DFT results

formula, space group, system, theory, calculated lowest dipole-allowed excitonic transition energy (using the G_0W_0 gap) [eV]
Cs2Sb2B2O7, "P-3m1, No. 164", gap: G0W0, "the Bethe-Salpeter equation (on r2SCAN's bands, from G0W0's gap)", 4.49